{"formula": "SrGaAl₂Si", "sg": "P3̄m1", "case": "uniaxial strain ε = +2% along [11̄00]", "xc": "GGA-PBE", "DOS near E_F (about ±0.2 eV) [states/eV per atom]": 0.320, "strain energy per atom [meV/atom]": 1.900, "axial stress under uniaxial loading (tensile positive) [GPa]": 1.250}